Computed values

Within r2SCAN meta-GGA, NbNiGe (F-43m) is found to have a density of 7.981 g/cm³, a mean distance to the nearest neighbour of 2.474 Å, a lattice constant a of 5.715 Å and a mean distance from the Ge site to its 4 nearest neighbours of 2.474 Å.
Within HSE06 hybrid DFT, Ba2SrCa7Cd2 (I4mm) is found to have a computed band gap of 0.00 eV.
Within DFT-LDA, ordered GaAs$_{0.2}$Sb$_{0.8}$ (R3m) is found to have a formation energy of -0.17 eV per atom.
HfPbK2Te4 (P2/m, No. 10) was studied in DFT (PBEsol), where its bulk modulus equals 29 GPa.
WNiP (P-62m) was studied in PBEsol+DMFT, where its largest lasting moment of a d shell in the paramagnet equals 0.043 μB, its largest instantaneous moment of a d shell equals 0.989 μB and its mass enhancement of the quasiparticles equals 1.079.
Al$_7$P$_4$As$_3$ (R3m) was studied in sX-LDA, where its computed band gap equals 1.73 eV.
Within optB86b-vdW, MgTi2C (R3m) is found to have a density of states within about 0.2 eV of the Fermi level of 0.718 states/eV per atom and a mean Fermi velocity of 2.660 10⁵ m/s.
Within r2SCAN+D3(BJ)-ATM, stannite SnHgCu2Te4 (under biaxial strain of +1.5% in the (001) plane) is found to have a volume of 30.2 Å³ per atom.